Computed values

formula & method & q at E$_F$ = E$_{VBM}$ + E$_g$/2 [e] & upper end of the range of stable charges [e] & q$_{min}$ (stable charge states) [e] \\
\hline
Hf-doped 2H-WSe$_2$ monolayer (free-standing) with Hf replacing W and a neighbouring adsorbed H atom & HSE06 hybrid DFT & -1 & 0.00 & -1 \\
vacancy of Mo in free-standing monolayer MoS2 (2H) under 2% biaxial compression & dielectric-dependent range-separated hybrid r2SCAN & 0.00 & 1 & -2 \\